{"compound": "brannerite-type MgV2O6", "space_group": "C2/m, no. 12", "system": "magnesium-site dysprosium, under the most favorable growth conditions for the defect", "method": "r²SCAN with HSE06 band edges", "remark": "further charges may be stable", "E_f(q = +1, EF = E_VBM) [eV]": -1.92, "E_f(q = 0, EF = E_VBM) [eV]": 1.20}
{"compound": "Ca2PtSnO6", "space_group": "P21/c, no. 14", "system": "tin vacancy, under the most favorable growth conditions for the defect", "method": "r²SCAN with HSE06 band edges", "E_f(q = -3, EF = E_VBM) [eV]": 7.66, "E_f(q = -4, EF = E_VBM) [eV]": 9.41}